Calculated properties

[PET-OMat-S (machine-learned potential)] CoFeB (#46) (remark: without LO-TO splitting): highest Γ-point phonon frequency = 532 cm^-1
[PBE0] cubic BN: calculated Eg = 6.54 eV [expt.: band gap 6.0 eV (cubic, uncertainty 0.5 eV, X-ray emission spectra)]
[HSE06@PBE] GeSi2N4 (#11), (010)-oriented surface, 7.5 Å slab: calculated lowest direct bandgap = 2.184 eV
[GGA-PBE] ordered K0.5Na0.5Ta0.5Nb0.5O3 (#216), point defect Mo_Nb, 1 out of 4 (remark: doubtful: it includes the strain energy of another functional's geometry): substitution energy E_sub = 2.79 eV